Simulation summary

| Formula | Symmetry | expt. | Functional | Result |
|---|---|---|---|---|
| Ni2Ge | P63/mmc | a = 3.95, c = 5.04 Å (NiAs type, composition may deviate from nominal) | PBE | a 4.030 angstrom; length of lattice vector c 5.100 angstrom; ρ 8.799 g/cm³; avg. NN distance rNN 2.401 angstrom |
| RbVCrO6 | Imma | - | vdW-DF-C09 | effective mass of electrons 0.50 m_0 |